Computed values

crystal  symmetry  theory  bulk modulus [GPa]
cubic CNb₃Zn₃  Fd3̄m  r²SCAN  175
inverse spinel magnesium indate  Imma  r²SCAN  156
triclinic BiO₂₂OsSr₄V₆  P1  r²SCAN  83
orthorhombic CaIrZn₂  Pnma  r²SCAN  69
Hg2Ge2AsP3  C2  r²SCAN  71
NaInSb  C2/m  r²SCAN  25
trigonal FeIrO₆Sr  P312  r²SCAN  108
tetragonal Ga₂Ti  I4₁/amd  LDA  127